[DFT (LDA)] Rh5Al3 intermetallic (Cmmm, orthorhombic): DOS within ~0.2 eV of EF = 0.657 states/eV per atom
[optB88-vdW] rock salt titanium carbide, under uniaxial strain of -1% in the [110] direction: DOS within ~0.2 eV of EF = 0.146 states/eV per atom